Within HSE06, Zn3MgSe3Te (P3m1, #156) (+1% biaxial strain in the (11-20) plane, other dimensions held) is found to have a calculated direct band gap of 1.423 eV, an energy difference ΔE with respect to the unstrained lattice of 1.964 meV atom⁻¹ and a mean biaxial stress (tension positive) of 1.213 GPa.
Sn6SSeTe4 (P3m1) was studied in HSE06, where its calculated direct band gap equals 0.396 eV.
Within optB88-vdW, zinc orthogermanate (Zn2GeO4) (Cmmm, #65) (on the lattice of Zn2SnO4) (remark: doubtful: the gap is so narrow that the bands may be crossed or inverted) is found to have a calculated direct band gap of 0.260 eV. Measurements on unstrained Zn2GeO4 (R-3) find a band gap of 4.68 eV.
the potassium lithium telluride KLiTe (P63/mmc, #194) was studied in r2SCAN, where its calculated direct band gap equals 3.074 eV.
Within r²SCANh, Ga2Fr2P2O (C2/m, #12) (on the lattice of Fr2Ga2As2O) is found to have a calculated direct band gap of 1.708 eV.
Within HSE06+D3(BJ), N2SeS2O2 (C2/c, #15) is found to have a calculated direct band gap of 2.576 eV.
Within HSE06+D3(BJ), cinnabar (mercuric sulfide) (P3221, #154) is found to have a calculated direct band gap of 2.141 eV. Experimentally, HgS (P3221) has a band gap of 2.1 eV (cinnabar (alpha), direct).
CdTa2O6 (Imm2) (on the lattice of ZnTa2O6) was studied in DD-PBE0, where its calculated direct band gap equals 4.787 eV.
the Ba-Ca-Sn compound BaCaSn (P4/nmm, #129) was studied in HSE12, where its calculated direct band gap equals 0.867 eV.
ZnBaTe2O7 (Ama2, #40) (-3% biaxial strain in the (001) plane, other dimensions held) was studied in DD-r²SCANH, where its calculated direct band gap equals 4.872 eV.
Within HSE06, zincblende cadmium(II) telluride (+2% biaxial strain in the (110) plane) is found to have a calculated direct band gap of 1.309 eV. Measurements on unstrained CdTe (zinc blende, F-43m) find a band gap of 1.5 eV.
the rubidium magnesium gold sulfide RbMgAuS2 (Cmme, #67) was studied in r2SCAN, where its calculated direct band gap equals 2.617 eV.
cesium lead tribromide (CsPbBr3) (R-3c, #167) (-3% biaxial strain in the (0001) plane) was studied in ωB97X, where its calculated direct band gap equals 6.527 eV, its energy difference ΔE with respect to the unstrained lattice equals 7.214 meV atom⁻¹ and its mean biaxial stress (tension positive) equals -0.895 GPa.
LiNbO3-type zinc metagermanate (+2% uniaxial strain along [11-20]) was studied in SCAN0, where its calculated direct band gap equals 4.637 eV.
mercury oxide (HgO) (Pmmn, #59) was studied in HSE06, where its calculated direct band gap equals 2.004 eV.
thallium tantalum selenide (Tl3TaSe4) (I-43m, #217) (on the lattice of Tl3TaS4) was studied in PBEsol, where its calculated direct band gap equals 1.669 eV.